Calculated properties

- CoNiPdPt in P4mm, (110)-oriented surface, t_film = 3.8 Å: PBE average DOS within approximately ±0.2 eV of the Fermi level 1.535 states/eV per atom, spin polarization near the Fermi level -77.69 %, largest local spin magnetic moment μ_spin 2.076 μB
- LiPd in P-6m2, (11-20)-oriented surface, t_film = 9.6 Å: PBE (remark: doubtful) average DOS within approximately ±0.2 eV of the Fermi level 0.391 states/eV per atom
- S4SnTi in P2/m: PBE+D3(BJ) average DOS within approximately ±0.2 eV of the Fermi level 0.162 states/eV per atom
- ε-AuSn2, (100)-oriented surface, t_film = 7.1 Å: PBE average DOS within approximately ±0.2 eV of the Fermi level 0.472 states/eV per atom
- CoCu3 in P4/mmm, (110)-oriented surface, t_film = 7.0 Å: RPBE average DOS within approximately ±0.2 eV of the Fermi level 0.655 states/eV per atom, spin polarization near the Fermi level -57.92 %, largest local spin magnetic moment μ_spin 1.799 μB
- CoAl in C2/m, (010) surface, 7.7 Å film: PBE average DOS within approximately ±0.2 eV of the Fermi level 0.950 states/eV per atom, spin polarization near the Fermi level -40.39 %, largest local spin magnetic moment μ_spin 1.256 μB
- Zr5C2N3 in C2/m, (100) surface, 3.6 Å film: r2SCAN average DOS within approximately ±0.2 eV of the Fermi level 0.352 states/eV per atom
- rocksalt scandium(III) nitride in Fm-3m, (001)-oriented surface, t_film = 13.6 Å: PBE average DOS within approximately ±0.2 eV of the Fermi level 0.015 states/eV per atom
- Ga3Ta, (100) slab, ~10 Å thick, outermost Ga replaced by Cd: optB86b-vdW average DOS within approximately ±0.2 eV of the Fermi level 0.615 states/eV per atom
- FePt2Ni in Pmmm, (110) surface, 8.6 Å film: PBE average DOS within approximately ±0.2 eV of the Fermi level 1.060 states/eV per atom, spin polarization near the Fermi level -52.52 %, largest local spin magnetic moment μ_spin 3.158 μB
- Ru2Ir in C2/m, (001) surface, 12.5 Å film: PBE average DOS within approximately ±0.2 eV of the Fermi level 1.071 states/eV per atom
- TiRuO4 in Cmmm: WC average DOS within approximately ±0.2 eV of the Fermi level 0.664 states/eV per atom
- cobalt metal (Co) in Fm-3m, (111)-oriented surface, t_film = 8.0 Å: LDA average DOS within approximately ±0.2 eV of the Fermi level 0.874 states/eV per atom, spin polarization near the Fermi level -61.18 %, largest local spin magnetic moment μ_spin 1.649 μB
- SrCu2Ge2 in I4/mmm, (100) surface, 6.3 Å film: optB88-vdW (remark: doubtful) average DOS within approximately ±0.2 eV of the Fermi level 0.519 states/eV per atom
- CoNiCu in I4mm, (110) surface, 7.1 Å film: PBEsol average DOS within approximately ±0.2 eV of the Fermi level 1.135 states/eV per atom, spin polarization near the Fermi level -69.39 %, largest local spin magnetic moment μ_spin 1.891 μB
- MnZnS2 in P4/mmm, (110) surface, 9.8 Å film: LDA average DOS within approximately ±0.2 eV of the Fermi level 0.446 states/eV per atom, spin polarization near the Fermi level -31.11 %, largest local spin magnetic moment μ_spin 3.721 μB
- Pd7Ga3 in C2/m, (010) surface, 8.2 Å film: vdW-DF average DOS within approximately ±0.2 eV of the Fermi level 0.411 states/eV per atom
- Al4Ni3 in C2/m, (001)-oriented surface, t_film = 9.1 Å: BLYP average DOS within approximately ±0.2 eV of the Fermi level 0.537 states/eV per atom
- Te8WZr in P422: revPBE average DOS within approximately ±0.2 eV of the Fermi level 0.272 states/eV per atom
- L10 CoNi in P4/mmm: LDA average DOS within approximately ±0.2 eV of the Fermi level 1.161 states/eV per atom, average band velocity magnitude at EF 3.213 10⁵ m/s, spin polarization near the Fermi level -71.91 %, largest local spin magnetic moment μ_spin 1.641 μB; vs lab value: CoNi (Fm-3m): ordered moment = 1.8 μB (for Co, neutron diffraction)
- C2SiTa in P3m1, (11-20)-oriented surface, t_film = 9.7 Å: PBEsol average DOS within approximately ±0.2 eV of the Fermi level 0.311 states/eV per atom
- CuSSe in Pca2_1, (100)-oriented surface, t_film = 9.0 Å: WC average DOS within approximately ±0.2 eV of the Fermi level 0.659 states/eV per atom
- AlCo2Fe in Fm-3m: PBE (remark: doubtful) average DOS within approximately ±0.2 eV of the Fermi level 0.271 states/eV per atom, spin polarization near the Fermi level 53.46 %
- beta-iron monoboride, (001)-oriented surface, t_film = 4.0 Å: LDA average DOS within approximately ±0.2 eV of the Fermi level 0.378 states/eV per atom, spin polarization near the Fermi level -48.55 %, largest local spin magnetic moment μ_spin 2.514 μB
- Au5CuSn6 in C2/m, (100)-oriented surface, t_film = 6.6 Å: PBEsol (remark: doubtful) average DOS within approximately ±0.2 eV of the Fermi level 0.336 states/eV per atom
- C40 VSi2 in P6422, (0001) surface, 10.6 Å film: r2SCAN average DOS within approximately ±0.2 eV of the Fermi level 0.414 states/eV per atom, spin polarization near the Fermi level -7.27 %, largest local spin magnetic moment μ_spin 1.454 μB
- C40 TaSi2 in P6422, (0001) surface, 13.1 Å film: vdW-DF2 average DOS within approximately ±0.2 eV of the Fermi level 0.646 states/eV per atom
- Ge2NiPt in Pmn2_1, (100)-oriented surface, t_film = 7.2 Å: PBEsol average DOS within approximately ±0.2 eV of the Fermi level 0.476 states/eV per atom
- PtNiGeSi in P21/m: LDA average DOS within approximately ±0.2 eV of the Fermi level 0.372 states/eV per atom
- CGe2Si2Sn in Imm2, (100)-oriented surface, t_film = 5.8 Å: WC average DOS within approximately ±0.2 eV of the Fermi level 0.305 states/eV per atom
- alpha-elemental bismuth: LDA (remark: doubtful: the k-mesh, or the interpolation on it, may be too coarse) average DOS within approximately ±0.2 eV of the Fermi level 0.061 states/eV per atom
- TiSi, (010) film, about 8 Å thick, with Mo for the outermost Ti: PBE average DOS within approximately ±0.2 eV of the Fermi level 0.774 states/eV per atom, spin polarization near the Fermi level -2.84 %, largest local spin magnetic moment μ_spin 0.090 μB